formula	symmetry	theory	result
ScMgAuIn	F-43m	DFT (r2SCAN)	interband ε2 at 3 eV 17; interband ε2 at 5 eV 6.0
C4H9B5La2O15	Cc	r²SCAN+rVV10	second-order elastic constant C44 25.2 GPa; second-order elastic constant C55 44.9 GPa; second-order elastic constant C66 18.2 GPa; second-order elastic constant C15 1.6 GPa; second-order elastic constant C25 6.7 GPa; second-order elastic constant C35 -5.0 GPa
PrOsPO	P4/nmm	DFT (r2SCAN)	mean net atomic charge of Pr from Bader analysis 2.08 e; mean net atomic charge of Os from Bader analysis -0.25 e; mean net atomic charge of P from Bader analysis -0.44 e; mean net atomic charge of O from Bader analysis -1.39 e
ZrAgInAl	Pmmm	DFT (r2SCAN)	second-order elastic constant C11 165 GPa; second-order elastic constant C12 75.6 GPa; second-order elastic constant C13 73.3 GPa; second-order elastic constant C22 162 GPa; second-order elastic constant C23 76.1 GPa; second-order elastic constant C33 165 GPa
Ti2Zn3In3	Pmmm	DFT (r2SCAN)	ε1 at 633 nm 6.2; optical dielectric constant (imaginary part, 633 nm) 23
AgBiF4	I41/amd	r²SCAN shifted to the HSE06 gap + SOC	direct absorption edge (α = 1 μm⁻¹) 4.27 eV; calculated E_onset − Eg 0.07 eV; direct absorption edge (α = 10 μm⁻¹) 4.63 eV; α_direct at λ = 589 nm 0.00 per μm; ideal solar cell efficiency η (thickness L = 0.5 μm, direct absorption) 0.0 %
LiMnGe2O6	C2/c	r²SCAN+U	unsigned quadrupole coupling constant (QCC) of Mn 16.0 MHz; highest zero-field quadrupole resonance frequency of the Mn nuclei 4.36 MHz; electric field gradient Vzz at Ge -5.29 ×10²¹ V/m²; Ge-site field-gradient asymmetry parameter 0.66; unsigned quadrupole coupling constant (QCC) of Ge 25.0 MHz; highest zero-field quadrupole resonance frequency of the Ge nuclei 4.02 MHz
Ti5Mo4Pd	P4/mmm	DFT (r2SCAN)	mean net atomic charge of Ti from Bader analysis 1.14 e; mean net atomic charge of Mo from Bader analysis -1.09 e; mean net atomic charge of Pd from Bader analysis -1.33 e
YZnF6	Fm-3m	DFT (r2SCAN)	small-sphere absorption in water over the 400–700 nm range 7.8 μm²/μm³; small-sphere absorption in water over the 700–1350 nm range 24 μm²/μm³
LaTa4Ge2	Cmmm	DFT (r2SCAN)	DOS at EF with SOC 0.62 per eV per atom
Y8Zn2Ga	C2/m	DFT (r2SCAN)	minimum Y–Zn interatomic distance 2.84 Å; minimum Y–Ga interatomic distance 3.05 Å
MgNiMnF6	P-31c	r²SCAN+U	calculated minimum direct band gap 4.14 eV
PbSn(PO4)2	P21/c	DFT (r2SCAN)	electron effective mass 1.70 m_e
Sc2Cu2Sn	P4/mbm	DFT (r2SCAN)	DOS at EF 0.41 per eV per atom
C8H2N10O9	Fdd2	r²SCAN+rVV10	volume 11.4 Å^3/atom
V3Fe4Zn	R-3m	DFT (r2SCAN)	G 77.5 GPa; elastic modulus (E) 193 GPa; Poisson's ratio ν 0.25; ρ 7.27 g/cm^3; modulus of hydrostatic compression 128 GPa; universal elastic anisotropy index 0.55